First-principles data

Within PBE0-D3(BJ)//ωB97X-D3(BJ), the gas-phase dissociative ionization e⁻ + CF3COF → CF3 + FCO⁺ + 2 e⁻ (parent molecule: trifluoroacetyl fluoride) is found to have a thermochemical threshold energy at 0 K of 13.14 eV.
Within HSE06 ΔSCF, a Si atom (bonded to 4 O at 1.58 to 1.80 Å; 0.0 Å from the defect's centre; 1.5 Å into the amorphous SiO2 from the interface) at a Si dangling bond (backed by three O) (charge +1; 1.5 Å into the amorphous SiO2 from the interface) in a stack of structural model 2 of SiO2 on (001)-oriented Si (remark: atoms' shifts narrowly missed their lab check; one small model of the interface; the frozen core made Si's shifts 12% too large in test molecules; includes this model's interface dipole) is found to have a core-level Si 2p binding-energy shift (relative to the mean line inside the Si without the defect) of 4.88 eV.
Within PBEsol (partly with r2SCAN force constants) + T-matrix and Boltzmann transport, the point defect Zn_Ga in gallium phosphide (charge -1, no free-carrier scattering, 1e20 defects/cm³) (remark: the same calculation in r2SCAN missed its lab check on dopants that give free carriers; the defect's scattering is probably a little low) is found to have a mean phonon-defect scattering rate (0.5 THz) of 0.0012 ns⁻¹, a mean phonon-defect scattering rate (1 THz) of 0.020 ns⁻¹, a mean phonon-defect scattering rate (1.5 THz) of 0.13 ns⁻¹, a mean phonon-defect scattering rate (2 THz) of 0.85 ns⁻¹ and a mean phonon-defect scattering rate (3 THz) of 8.4 ns⁻¹.
Within HSE06-D3(BJ)//r2SCAN+rVV10, the reaction H* + H* → H2(g) (recombinative desorption) at neighbouring atoms of two dimers in one row (Si-H and Si-H) on otherwise clean Si(001)-2×1 in which the first atom's dimer partner is one Ga atom (2.36 nm² cell) (remark: not checked against measurements; a bare dimer is flat rather than buckled in some state; includes a rearrangement after desorption) is found to have a desorption energy of the gaseous product of -0.07 eV.
W on Ce's site in ceria (CeO2) in Fm-3m was studied in DD-RSH-CAM, where its distance from the W atom to its nearest neighbour, O (charge +2) equals 1.79 Å, its displacement of the W atom from the lattice site (charge +2) equals 0.03 Å, its distance from the W atom to its nearest neighbour, O (charge +1) equals 1.79 Å and its displacement of the W atom from the lattice site (charge +1) equals 0.05 Å.
A Ga atom (bonded to 5 O; 3.54 Å from the defect) at interstitial H (charge -1; as a hydroxyl; nearest metals In at 2.8 Å, In at 2.8 Å, In at 2.9 Å, In at 3.0 Å and In at 3.1 Å) in non-crystalline In–Ga–Zn oxide with [In]:[Ga]:[Zn] = 2:1:1 was studied in r2SCAN (remark: such values missed their lab check; a learned potential made the glass; it may ionize in a larger cell; metals trap two of the electrons, and in HSE06 such forms are almost never as stable as charge +1; includes a lasting rearrangement of the glass), where its quadrupole coupling C_Q of ⁷¹Ga equals -11.7 MHz and its field-gradient asymmetry η equals 0.68.
Within r2SCAN, the (C_N + V_N) complex in beta-silicon nitride (charge +2, on the N site with 3 Si at 1.73 Å and the N site with 3 Si at 1.73 to 1.74 Å) is found to have a Bader charge of Si (one atom 1.5 Å from the defect's centre) of 2.81 e, a Bader charge of Si (one atom 2.6 Å from the defect's centre) of 2.96 e, a Bader charge of N (mean over 2 atoms 2.6 Å from the defect's centre) of -2.32 e, a Bader charge of Si (mean over 2 atoms 2.7 Å from the defect's centre) of 3.03 e, a Bader charge of N (mean over 2 atoms 2.8 Å from the defect's centre) of -2.30 e and a Bader charge of N (mean over 2 atoms 3.1 Å from the defect's centre) of -2.31 e.
A Zn atom (with a share of the trapped electrons; neighbours O at 2.00, 2.11 and 2.12 Å; nearest metal Zn at 2.53 Å; 1.54 Å from the defect) at an O vacancy holding one H (charge -1; as H on metal; the missing O was bonded to 3 In and 1 Zn; nearest metals Zn at 1.5 Å, Zn at 1.7 Å, Zn at 1.8 Å, Zn at 2.4 Å and Zn at 3.2 Å) in amorphous InGaZnO4 was studied in r2SCAN (remark: a learned potential made the glass; metals trap two of the electrons, and in HSE06 such forms are almost never as stable as charge +1; includes a lasting rearrangement of the glass), where its gain of s electrons in the atom's sphere (relative to the same atom without the defect) equals 0.06.
Within r2SCAN+rVV10 with HSE06 band edges, the point defect Ni_W in 2H-tungsten diselenide (remark: this method missed its lab check on levels) is found to have a zero phonon line (electron capture at charge 0) of 0.80 eV, a relaxation energy (electron capture at charge 0) of 0.05 eV and an emission width at 300 K (electron capture at charge 0) of 0.12 eV.
Within HSE06 on r2SCAN geometries, a Ga atom (bonded to 5 O; 3.57 Å from the defect) at interstitial H (charge -1; as H on metal; nearest metals Zn at 1.9 Å, In at 1.9 Å, Ga at 2.6 Å, In at 2.8 Å and Zn at 2.8 Å) in non-crystalline In–Ga–Zn oxide with [In]:[Ga]:[Zn] = 1:3:2 (remark: such values missed their lab check; a learned potential made the glass; usually not the lowest form at this charge; includes a lasting rearrangement of the glass; the sign means little, as η is near 1) is found to have a quadrupole coupling C_Q of ⁷¹Ga of -15.3 MHz.
Within PBEsol, tetragonal Ni2BaAs2 in I4/mmm (r2SCAN structure) is found to have a product ρλ of resistivity and mean free path (constant mean free path, along a) of 8.88 ×10⁻¹⁶ Ω m², a product ρλ of resistivity and mean free path (constant mean free path, along c) of 24.8 ×10⁻¹⁶ Ω m² and a product ρλ of resistivity and mean free path (constant mean free path, from the conductivity's mean over directions) of 11.3 ×10⁻¹⁶ Ω m².
Within HSE06 ΔSCF on r2SCAN+rVV10 geometries, a surface O atom (bonded to H and Si, and to Mg of the adsorbate; 0.1 Å above the adsorbate-free surface's top heavy atom) beside intact adsorbed Mg(EtCp)2 on α-cristobalite SiO2(101) with 4.9 single silanols per nm² (coverage 0.61 per nm²) (remark: its lab check passed, but had no case like this) is found to have a core-level O 1s binding energy (from the vacuum level of the adsorbate-free surface, calibrated to one measured line) of 538.65 eV and a core-level O 1s binding-energy shift (relative to the substrate's own line) of 0.70 eV.
Within scalar-relativistic r2SCAN, a neutral H atom interacting with a neutral W atom in vacuum (lowest electronic state found, positive if the W end is positive) is found to have a dipole moment (0.7 Å apart) of 0.29 D, a dipole moment (0.8 Å apart) of 0.52 D, a dipole moment (0.9 Å apart) of 0.72 D, a dipole moment (1 Å apart) of 0.90 D, a dipole moment (1.1 Å apart) of 1.05 D and a dipole moment (1.2 Å apart) of 1.18 D.
A Zr atom (bonded to 4 Cl, and to 2 O of the surface) of intact adsorbed ZrCl4 on surface-hydroxylated m-HfO2(-111) (2.3 OH_t and 2.3 OH_br per nm²) (coverage 0.76 per nm²) was studied in r2SCAN ΔSCF on r2SCAN+rVV10 geometries (remark: not checked against measurements; at best metastable, as a reacted form is lower; a bond of the surface opens; less sure for a transition metal in a compound), where its core-level Zr 3d5/2 binding-energy shift (relative to Zr bonded to 4 Cl in gaseous ZrCl4) equals -1.97 eV, its initial-state part of the Zr 3d5/2 shift (relative to Zr bonded to 4 Cl in gaseous ZrCl4) equals -0.64 eV and its final-state (screening) part of the Zr 3d5/2 shift (relative to Zr bonded to 4 Cl in gaseous ZrCl4) equals -1.33 eV.
A substrate-free layer, 1.2 nm thick, parallel to the (111) plane of cobalt in Fm-3m (6 atomic layers, 300 K, current along [1-21]) was studied in r2SCAN on rescaled PBEsol geometries (remark: not checked against measurements), where its ballistic conductance per width equals 17.7 G₀/nm, its ballistic conductance per cross-sectional area equals 1.13 ×10¹⁵ S/m², its ratio to the bulk's ballistic conductance per area equals 0.891, its ratio to the bulk's conductivity (at the same constant relaxation time) equals 0.882 and its share of the ballistic conductance in the majority spin channel equals 48 %.
A Si atom (in H8NSi3; bonded to 2 H and N, and to Ge of the surface) of reacted trisilylamine (split into H8NSi3 (on Ge) and H (on Ge)) on bare Ge(100) p(2×2) surface with tilted dimers (coverage 0.78 per nm²) was studied in r2SCAN+rVV10 (remark: other products may be lower), where its bond length Si-H equals 1.49 Å, its bond length Si-N equals 1.76 Å, its bond length Si-Ge (to the surface) equals 2.39 Å and its height above the adsorbate-free surface's top heavy atom equals 1.7 Å.